Simulation summary

According to GGA-PBEsol, Cu1 N2 Se2 Zr2 [#10] has a volume of 16.2 Å³/atom.
At the r2SCAN+rVV10 level, As33 Ga38 [#157] (treated as non-magnetic) shows a volume of 22.7 Å³/atom.
According to DFT-LDA, Mo1 Re2 W1 [#225] has a density of 18.26 g/cm³, an energy above competing phases of 114 meV/atom and a states at Fermi level of 0.90 per eV per atom.
At the r²SCAN level, the (010) Nb1 O5 Sb1 surface [#9] shows an ionization energy of 8.35 eV.